Calculated properties

r2SCAN run on CoSi2 (#225), copper-for-cobalt substitution (Cu_{Co}), rich limits from the elemental reference phases or the onset of spontaneous vacancy formation, neglecting secondary compound phases (remark: not checked against measurements) finished: E_sol(Cu), Co-rich, μ_Cu = E_bulk(Cu) = 1.07 eV, E_sol(Cu), Si-rich, μ_Cu = E_bulk(Cu) = -0.16 eV
PBEsol on r2SCAN geometries run on additional iridium atom in the amorphous Al2O3 matrix, in charge state +1, EF = (E_VBM + E_CBM)/2, averaged over the most favourable site per cell (remark: not checked against measurements; a learned potential made the glass; the glass settled further in some cells) finished: E_sol (ref. bulk Ir) = 4.02 eV, insertion energy relative to an isolated Ir atom = -4.35 eV